- Pd4Mg3Al (space group P4/mmm), P4/mmm order with 50% unlike pairs: AM05 (remark: doubtful: it includes the strain energy of another functional's geometry) total-energy difference E − E(ordered Im-3m) -5.833 meV/atom